Simulation summary

Calculations on InGaSSe (#187) with PBE+D3(BJ) yield a lowest optical phonon at the zone centre (negative if imaginary) of 15.67 cm⁻¹.
With PET-MAD-S 1.6+D3(BJ) (machine-learned potential), we obtain for cubic double perovskite Ba2BiTaO6 (under uniaxial strain of +1.5% in the [001] direction) a lowest optical phonon at the zone centre (negative if imaginary) of -148.3 cm⁻¹.
Calculations on BaMg2P2 (#164) with GGA-PBEsol yield a lowest optical phonon at the zone centre (negative if imaginary) of 106.8 cm⁻¹.
Calculations on MgAgP (#189) with LDA yield a lowest optical phonon at the zone centre (negative if imaginary) of 71.19 cm⁻¹.
With Stillinger-Weber (force field), we obtain for HgZnSSe (R3m) (at 2 GPa) a lowest optical phonon at the zone centre (negative if imaginary) of 75.00 cm⁻¹.
With SevenNet-0 (machine-learned potential), we obtain for Ba3CdSb2O9 (#164) a lowest optical phonon at the zone centre (negative if imaginary) of 40.62 cm⁻¹.
With MACE-MPA-0 (machine-learned potential), we obtain for LuHfNO2 (#51) a lowest optical phonon at the zone centre (negative if imaginary) of -332.7 cm⁻¹.
Calculations on Mo2C (#60) (under 5 GPa) with CHGNet 0.3.0 (machine-learned potential) yield a lowest optical phonon at the zone centre (negative if imaginary) of 79.12 cm⁻¹.
Calculations on WO2 (P42/mnm) (on the lattice of SnO2) with PET-OMat-S (machine-learned potential) yield a lowest optical phonon at the zone centre (negative if imaginary) of -174.2 cm⁻¹.
Calculations on SbVC2 (P63mc) with PET-MAD-S 1.6 (machine-learned potential) yield a lowest optical phonon at the zone centre (negative if imaginary) of 52.12 cm⁻¹.
With optB88-vdW, we obtain for WC-type NbN (+3.6% [1-100]/[11-20] shear strain) a lowest optical phonon at the zone centre (negative if imaginary) of 511.1 cm⁻¹.
With PW91, we obtain for CoSbS (#198) (ε_biax = -2.4% in the (001) plane) a lowest optical phonon at the zone centre (negative if imaginary) of 116.4 cm⁻¹.